Calculated properties

ordered In1.5Al0.5NSb [#35], under an applied pressure of 1 GPa
functional: r2SCAN
a: 6.736 Å
b lattice parameter: 8.547 Å
cell parameter along the c axis: 6.084 Å
ρ_calc: 6.096 g cm⁻³
mean NN distance: 2.223 Å
shortest N–X distance (X in the first shell): 1.851 Å

Si5C2Ge3 [I-4m2], +1% biaxial strain in the (001) plane
functional: PBE
a: 3.606 Å
cell parameter along the c axis: 25.79 Å
ρ_calc: 3.785 g cm⁻³
mean NN distance: 2.167 Å
shortest Si–X distance (X in the first shell): 2.054 Å
first-shell Si bond distance (max.): 2.333 Å

Pb3Se2Te [#15]
functional: r2SCAN
a: 7.702 Å
b lattice parameter: 13.40 Å
cell parameter along the c axis: 7.716 Å
ρ_calc: 8.029 g cm⁻³
mean NN distance: 3.095 Å
β (conventional cell): 109.5 degrees

In4NP3 [R3m]
functional: PBE
a: 4.062 Å
cell parameter along the c axis: 39.91 Å
ρ_calc: 4.946 g cm⁻³
mean NN distance: 2.430 Å
shortest P–X distance (X in the first shell): 2.527 Å
first-shell P bond distance (max.): 2.581 Å

MgZnPI [#156], biaxial ε∥ = +1.6%, (0001) plane
functional: PBEsol
a: 4.343 Å
cell parameter along the c axis: 6.968 Å
ρ_calc: 3.611 g cm⁻³
mean NN distance: 2.458 Å
shortest Zn–X distance (X in the first shell): 2.225 Å
first-shell Zn bond distance (max.): 2.225 Å

AgCu5Sb2 [Amm2]
functional: PBE
a: 4.207 Å
b lattice parameter: 5.718 Å
cell parameter along the c axis: 10.82 Å
ρ_calc: 8.540 g cm⁻³
mean NN distance: 2.615 Å
shortest Sb–X distance (X in the first shell): 2.723 Å

H2HgSnO4 [#26], biaxial ε∥ = -1%, (001) plane
functional: r2SCAN
a: 3.239 Å
b lattice parameter: 4.866 Å
cell parameter along the c axis: 11.14 Å
ρ_calc: 7.287 g cm⁻³
mean NN distance: 1.435 Å
shortest Hg–X distance (X in the first shell): 2.269 Å

CaMn2Ga3 [#63]
functional: PBE
a: 10.03 Å
b lattice parameter: 8.125 Å
cell parameter along the c axis: 5.364 Å

Pt5Pd3Si8 [#6], under an applied pressure of 3 GPa
functional: PBEsol
a: 5.531 Å
b lattice parameter: 3.542 Å
cell parameter along the c axis: 11.88 Å
ρ_calc: 10.84 g cm⁻³
mean NN distance: 2.419 Å
shortest Pd–X distance (X in the first shell): 2.414 Å

tetragonal PbTiO3 [P4mm]
functional: PBEsol
a: 3.875 Å
cell parameter along the c axis: 4.190 Å
ρ_calc: 7.997 g cm⁻³
mean NN distance: 1.999 Å
shortest Ti–X distance (X in the first shell): 1.776 Å
first-shell Ti bond distance (max.): 1.968 Å
observed: a = 3.903, c = 4.152 Å (tetragonal perovskite), density = 7.82 g/cm³ (macedonite, tetragonal, natural mineral)

ZnGePAs [I212121], +2% uniaxial strain along [010]
functional: PBE
a: 5.563 Å
b lattice parameter: 5.756 Å
cell parameter along the c axis: 11.05 Å
ρ_calc: 4.577 g cm⁻³
mean NN distance: 2.410 Å
shortest Ge–X distance (X in the first shell): 2.384 Å

Ti3MoCo2 [#42], +3% strain applied along the [100] axis
functional: PBE
a: 5.100 Å
b lattice parameter: 8.522 Å
cell parameter along the c axis: 8.044 Å
ρ_calc: 6.791 g cm⁻³
mean NN distance: 2.517 Å
shortest Mo–X distance (X in the first shell): 2.575 Å

ZrTa7C8 [P2/m]
functional: r2SCAN
a: 5.504 Å
b lattice parameter: 3.179 Å
cell parameter along the c axis: 10.54 Å
ρ_calc: 13.30 g cm⁻³
mean NN distance: 2.234 Å
β (conventional cell): 100.0 degrees

SnSi2 [P3m1]
functional: PBE
a: 4.148 Å
cell parameter along the c axis: 10.20 Å
ρ_calc: 3.824 g cm⁻³
mean NN distance: 2.490 Å

AgScTe2 [#123], under an applied pressure of 1 GPa
functional: PBE
a: 4.189 Å
cell parameter along the c axis: 5.898 Å
ρ_calc: 6.546 g cm⁻³
mean NN distance: 2.949 Å

BVO4 [#65], under an applied pressure of 15 GPa
functional: PBEsol
a: 5.824 Å
b lattice parameter: 6.094 Å
cell parameter along the c axis: 2.534 Å
ρ_calc: 4.643 g cm⁻³
mean NN distance: 1.708 Å
mean B-site bond distance (CN = 6): 1.679 Å